Computed values

r²SCAN+rVV10//rev-vdW-DF2 run on reaction Ti(N(CH3)2)Cp(NH)* → TiCp(NH)* + N(CH3)2* on N/Ti-terminated TiN(100) (remark: this method puts whole depositions too far uphill) finished: reaction energy E_rxn, non-interacting separate adsorbates = 1.20 eV
ωB97M-V//ωB97X-D3(BJ) run on gas-phase DEA channel Fe(OH)2 + e⁻ → Fe(OH)⁻ + OH (remark: not checked against measurements) finished: thermodynamic energy threshold E_thr at 0 K = 3.36 eV